Computed values

According to DFT (r2SCAN), 10H-ZnS has a theoretical smallest valence-to-conduction band gap at the same k-point of 2.717 eV. In the lab, ZnS (β, F-43m) shows a band gap of 3.6 eV (0 K).
According to DFT (r2SCAN), PbTa2O6 (space group P4/mmm) has a bulk modulus B of 220 GPa.